TaNbN2 (space group P-6m2, hexagonal) was studied in PBEsol, where its heat of formation equals -1.4 eV/atom.
Within LDA, a freestanding sheet of alpha-AgF2 (space group Pbca, orthorhombic) (2 ML) is found to have a density of states N(E) averaged over approximately E_F ± 0.2 eV of 0.630 states/eV per atom.
Within PET-OMat-S (machine-learned potential), TiCrP (space group P-62m) is found to have a heat of formation of -1.0 eV/atom.
Within PET-OMat-S (machine-learned potential), GaBAs2 (space group P3m1, trigonal) is found to have a V/N of 19 Å3/atom.
Cu4OS (space group P-43m, cubic) was studied in LAK, where its hole effective mass (harmonic mean over directions) equals 0.457 m0.
Within PBEsol, Cu3AlIn2O6 (space group C2/m, monoclinic) is found to have an a-axis lattice constant of 5.463 angstrom, a lattice parameter b of 9.485 angstrom, a lattice parameter c of 5.991 angstrom, a volumetric mass density of 6.109 g/cm^3, an avg. NN distance r_NN of 1.895 angstrom and a lattice angle β of the conventional cell of 107.9 degrees.
Within MACE-MPA-0 (machine-learned potential), a (11-20) slab of ScAlO3 (space group R3c, rhombohedral) (10.2 Å slab) is found to have a surface energy σ of 1.4 J m⁻².
Within rev-vdW-DF2, a freestanding sheet of Sn2WCrS8 (space group Pmm2, orthorhombic) (1 monolayer) (remark: doubtful) is found to have a vacuum work function of 3.9 eV.
BaCuP (space group P6_3/mmc, hexagonal) was studied in r2SCAN, where its density of states N(E) averaged over approximately E_F ± 0.4 eV equals 0.144 states/eV per atom.
A (100) slab of LaMnAs (space group P4/nmm, tetragonal) (4.0 Å slab) was studied in PBE, where its calculated energy band gap equals 0.0 eV.
The (10-10) surface of Ni2In3 (space group P-3m1) (3.8 Å film) was studied in PBE, where its vacuum work function equals 4.1 eV.
Within PBE+D3, LiGaSeS (space group Cm, monoclinic) is found to have a V/N of 21 Å3/atom.